{"formula": "intermetallic SrZn₂In₃", "sg": "C2/m", "xc": "r2SCAN", "real part of the dielectric constant at a wavelength of 633 nm": -9.6, "ε2 at 633 nm": 27}
{"formula": "vanadium chromium boride (VCr₂B₆)", "sg": "P6/mmm", "xc": "r2SCAN", "real part of the dielectric constant at a wavelength of 633 nm": -4.4, "ε2 at 633 nm": 23}
{"formula": "intermetallic Ca₂In₈Bi", "sg": "P4/mmm", "xc": "r2SCAN", "real part of the dielectric constant at a wavelength of 633 nm": -21, "ε2 at 633 nm": 19}
{"formula": "intermetallic Hf₂Nb₂Pd", "sg": "I4/mmm", "xc": "r2SCAN", "real part of the dielectric constant at a wavelength of 633 nm": -3.6, "ε2 at 633 nm": 26}
{"formula": "lanthanum palladium platinum antimonide (La₂PdPt₄Sb₃)", "sg": "P4̄m2", "xc": "r2SCAN", "real part of the dielectric constant at a wavelength of 633 nm": 4.0, "ε2 at 633 nm": 17}
{"formula": "intermetallic Sc₅Co₂", "sg": "C2/c", "xc": "r2SCAN", "real part of the dielectric constant at a wavelength of 633 nm": 0.80, "ε2 at 633 nm": 23}
{"formula": "magnesium gold germanide (Mg₄Au₂Ge)", "sg": "R3̄m", "xc": "r2SCAN", "real part of the dielectric constant at a wavelength of 633 nm": -12, "ε2 at 633 nm": 27}
{"formula": "intermetallic SrNiGa", "sg": "C2/m", "xc": "r2SCAN", "real part of the dielectric constant at a wavelength of 633 nm": -4.6, "ε2 at 633 nm": 15}
{"formula": "Y2Pd6B", "sg": "R-3m", "xc": "r2SCAN", "real part of the dielectric constant at a wavelength of 633 nm": 6.5, "ε2 at 633 nm": 22}
{"formula": "barium strontium iridium silicide (BaSrIr₂Si₂)", "sg": "P4mm", "xc": "r²SCAN+rVV10", "real part of the dielectric constant at a wavelength of 633 nm": 0.59, "ε2 at 633 nm": 10}
{"formula": "potassium yttrium thorium sulfide (K₄Y₃ThS₈)", "sg": "R3̄m", "xc": "r²SCAN+rVV10", "real part of the dielectric constant at a wavelength of 633 nm": 3.7, "ε2 at 633 nm": 0.19}
{"formula": "EuSe", "sg": "Pm-3m", "xc": "r²SCAN+rVV10", "real part of the dielectric constant at a wavelength of 633 nm": 6.7, "ε2 at 633 nm": 0.96}
{"formula": "zirconium osmium silicide (ZrOsSi)", "sg": "Pnma", "xc": "r2SCAN", "real part of the dielectric constant at a wavelength of 633 nm": 13, "ε2 at 633 nm": 20}
{"formula": "rock-salt ZrN", "sg": "Fm-3m", "xc": "r2SCAN", "real part of the dielectric constant at a wavelength of 633 nm": -14, "ε2 at 633 nm": 1.4}
{"formula": "barium gallium germanide (Ba₃Ga₂Ge₃)", "sg": "Cmcm", "xc": "r2SCAN", "real part of the dielectric constant at a wavelength of 633 nm": 12, "ε2 at 633 nm": 17}
{"formula": "intermetallic PtAuAl₂", "sg": "P4mm", "xc": "r2SCAN", "real part of the dielectric constant at a wavelength of 633 nm": -1.4, "ε2 at 633 nm": 25}
{"formula": "intermetallic ZrMnPt₆", "sg": "P4/mmm", "xc": "r2SCAN", "real part of the dielectric constant at a wavelength of 633 nm": 10, "ε2 at 633 nm": 34}
{"formula": "La3IrIn", "sg": "Cmmm", "xc": "r2SCAN", "real part of the dielectric constant at a wavelength of 633 nm": -0.58, "ε2 at 633 nm": 18}
{"formula": "intermetallic Sr₂AgIn₆", "sg": "P3̄m1", "xc": "r2SCAN", "real part of the dielectric constant at a wavelength of 633 nm": -12, "ε2 at 633 nm": 14}
{"formula": "Heusler Ni₂VGa", "xc": "r2SCAN", "real part of the dielectric constant at a wavelength of 633 nm": 22, "ε2 at 633 nm": 20}
{"formula": "intermetallic Y₄Pd₃Ga₁₆", "sg": "P4/mmm", "xc": "r2SCAN", "real part of the dielectric constant at a wavelength of 633 nm": -4.7, "ε2 at 633 nm": 32}
{"formula": "Ti2Zn3Ga", "sg": "Pmm2", "xc": "r2SCAN", "real part of the dielectric constant at a wavelength of 633 nm": 1.3, "ε2 at 633 nm": 15}
{"formula": "intermetallic Mg₂NiCuGa₄", "sg": "Amm2", "xc": "r2SCAN", "real part of the dielectric constant at a wavelength of 633 nm": -2.1, "ε2 at 633 nm": 25}
{"formula": "Sc₆Bi₂Sb₃Te", "sg": "C2/m", "xc": "r²SCAN+rVV10", "real part of the dielectric constant at a wavelength of 633 nm": 9.7, "ε2 at 633 nm": 14}